Calculated properties

At the r2SCAN level, an In atom (bonded to 6 O; 3.83 Å from the defect) at interstitial H (charge -1; as a hydroxyl; nearest metals Zn at 2.4 Å, Ga at 2.4 Å, Ga at 2.8 Å, Ga at 3.4 Å and Ga at 3.6 Å) in non-crystalline InGaZnO$_4$ formed by cooling at 270 kelvin per picosecond (remark: such values missed their lab check, which had only other elements; a learned potential made the glass; metals trap two of the electrons, and in HSE06 such forms are almost never as stable as charge +1; includes a lasting rearrangement of the glass) shows an indium-115 quadrupolar coupling C_Q of -113 MHz and an electric field gradient asymmetry parameter of 0.58.